Simulation summary

DFT (r2SCAN) gives an O atom (bonded to 2 In and 2 Zn at 1.93 to 2.28 Å) in low-density a-InGaZnO$_{4}$ (ρ = 5.24 g/cm³) (quenched structure 3, no defects) (remark: such values missed their lab check; a learned potential made the glass) a ¹⁷O quadrupolar coupling constant C_Q of -2.28 MHz and an asymmetry parameter of the nuclear quadrupole interaction of 0.56.